compound; case; method; remark; log10 of the first-order rate constant for molecular desorption in s⁻¹ at 150 °C
methylated amorphous SiO2 (a model of SiOCH), with 2.8 Si-CH3 and 1.4 OH per nm²; Si3H8 adsorbed, 1.45 nm² cell; transition-state theory on rev-vdW-DF2//r2SCAN+rVV10; "not checked against measurements; one patch of a glass that a learned potential made; the slab may have a lower form"; 12.2